Computed values

| Crystal | Symmetry | Method | Average nearest-neighbor distance around Y (CN = 8) [angstrom] |
|---|---|---|---|
| Mg2LaYSc2Pt4 | C222, #21 | DFT (r2SCAN) | 3.246 |
| Sr2YScPt4Zn2 | C222, #21 | DFT (r2SCAN) | 2.896 |
| M-YTaO4 | C2/c | hybrid DFT (HSE06) | 2.361 |